Calculated properties

Q: What does r2SCAN ΔSCF on r2SCAN+rVV10 geometries give for a Zn atom (in C2H5Zn; bonded to C, and to 2 O of the surface) of the adsorbed product of the step O-H* + ZnEt2 → O-ZnEt* + C2H6 on hydroxylated wurtzite ZnO(10-10) (OH_t 3.0 nm⁻², OH_br 3.0 nm⁻², H2O 3.0 nm⁻²) (coverage 0.75 per nm²) (remark: its lab check passed, but had no case like this; the product may have lower forms)?
A: The Zn 2p3/2 BE shift from the substrate signal is 1.01 eV, the initial-state contribution to the Zn 2p3/2 core-level shift relative to the substrate peak is 1.04 eV and the core-hole screening contribution to the Zn 2p3/2 BE shift relative to the substrate signal is -0.03 eV.

Q: What does r2SCAN give for an O atom (bonded to 3 In and 1 Ga; 3.97 Å from the defect) at interstitial H (charge -1; as a hydroxyl; nearest metals In at 2.6 Å, Zn at 2.6 Å, In at 2.7 Å, Ga at 2.8 Å and Ga at 3.0 Å) in amorphous In-Ga-Zn-O (In:Ga:Zn = 3:2:1) (remark: not checked against measurements; a learned potential made the glass; it may ionize in a larger cell; metals trap two of the electrons, and in HSE06 such forms are almost never as stable as charge +1; without the cell's charged background, about 0.2 eV higher per unit of positive charge; with the core hole its sign may differ)?
A: The O 1s binding energy shift in the initial-state approximation, relative to the O mean in the pristine film is 0.52 eV and the change in the atom's initial-state O 1s binding energy on introducing the defect is -0.01 eV.

Task: estimate the TASK on r2SCAN+rVV10 geometries result for a shorted MIM capacitor with a wurtzite Al0.67Sc0.33N(0001) dielectric and Mo(110) electrodes (8 cation planes thick, ordered alloy with zigzag chains of the rarer cation, at -1% biaxial strain, bcc Mo strained to fit the film, abrupt single-domain model) (remark: the same calculation in HSE06 missed its lab check; the electrode is strained by up to 5.3%).
Answer: electron injection barrier at the electrode from which the polarization points away 1.35 eV, Φn (P pointing toward the interface) 1.22 eV, p-type SBH (polarization away from the interface) 2.63 eV and Schottky barrier for holes ΦBp (P toward the contact) 2.76 eV

Q: What does rev-vdW-DF2//r2SCAN+rVV10 give for the reaction Ga(C2H5)2* + F* + C2H6(g) → Ga(C2H5)3* + HF(g) at a top Ga atom (originally bonded to 5 F) on amorphous GaF3 (1.39 nm² cell) (remark: not checked against measurements; a state may be metastable; one site of one small amorphous model)?
A: The reaction energy for uptake of the ligand is 1.46 eV.

Task: estimate the r2SCAN+rVV10 result for the reaction P-O + HBr → P-Br + H-O of one molecule with one P-O bond in PSG with a 1:8 P:Si atomic ratio (modeled as Si32P4O74) (at one 1.55 Å bond picked as typical, with the attacked P bonded to 4 O, and the leaving O to 1 P and 1 Si at an angle of 152° to the bond) (remark: not checked against measurements; the glass is a bond-switching model).
Answer: energy of the pre-reaction complex relative to the gas-phase molecule and the bare glass -0.10 eV

Q: What does r2SCAN+rVV10 give for perovskite BaTiO3 with 2 In for Ti and 1 O vacancy in 8 formula units (lowest arrangement found, stress-free, space group P1, pseudocubic axes a ≤ b ≤ c) (remark: not checked against measurements)?
A: The a is 4.058 Å, the cell parameter along the b axis is 4.058 Å, the c-axis length is 4.076 Å, the formula-unit volume is 67.11 Å³, the ⟨B–X–B⟩ angle (B = octahedral cation, X = bridging anion) is 171.8 degrees and the greatest deviation of any interaxial angle from 90° is 0.2 degrees.

Q: What does binary-encounter-Bethe (BEB) theory on G0W0 levels//ωB97X-D3(BJ) give for gaseous BiF5 (name: bismuth pentafluoride) (remark: not checked against measurements)?
A: The peak position of the electron-impact ionization cross section is 112 eV.

Task: estimate the HSE06 on r2SCAN geometries result for an O atom (bonded to 3 In and 2 Zn; 3.41 Å from the defect) at interstitial H (charge +1; as a hydroxyl; nearest metals Zn at 2.4 Å, In at 2.7 Å, In at 2.8 Å, In at 3.0 Å and In at 3.5 Å) in amorphous In-Zn oxide (In:Zn = 5:1) (remark: such values missed their lab check; a learned potential made the glass).
Answer: ¹⁷O quadrupolar coupling constant C_Q 1.84 MHz

Q: What does HSE06 give for threefold-coordinated Si atom bonded to two Si and one O, close to the HfSiO4/Si(001) interface (0.7 Å into the Si from interface 1, the upper (001) face of Si against HfSiO4, total charge +1, reaction: Si-H + H on an anion → bare Si + H2) (remark: one path at one site in one model; this method missed its lab check)?
A: The transition state (TS) energy with the noninteracting neutral dangling bond, H2 gas molecule and Si valence-band-edge hole as the reference is -0.19 eV and the FS energy vs. bare neutral DB, H2(g) and a hole at the Si VB edge is -0.29 eV.

Q: What does r2SCAN give for an O atom (bonded to 3 Ga and 1 Zn; 2.88 Å from the defect) at an O vacancy (charge 0; the missing O was bonded to 2 Ga and 2 Zn; nearest metals Ga at 1.6 Å, Ga at 1.8 Å, Zn at 2.5 Å, Zn at 2.6 Å and Zn at 2.8 Å) in amorphous Ga-Zn oxide (Ga:Zn = 2:1) (remark: not checked against measurements; a learned potential made the glass; with the core hole its sign may differ)?
A: The O 1s binding energy shift in the initial-state approximation, relative to the O mean in the pristine film is 0.23 eV and the change in the atom's initial-state O 1s binding energy on introducing the defect is 0.01 eV.

Task: estimate the r2SCAN+rVV10 result for OH on Se's site in free-standing monolayer GeSe (puckered).
Answer: preferred charge state when the Fermi level lies at the middle of the band gap -1 e

Task: estimate the HISS result for an O₂Si≡Si• centre near the SiO2/Si(110) interface (1.4 Å into the amorphous SiO2 from interface 1, total charge 0, reaction: Si-F + H2O → Si-OH + HF) (remark: one path at one site in one model; a route with other bond changes is lower; not checked against measurements).
Answer: relative energy of the transition structure (zero: neutral passivated defect alone + gaseous H2O) 1.68 eV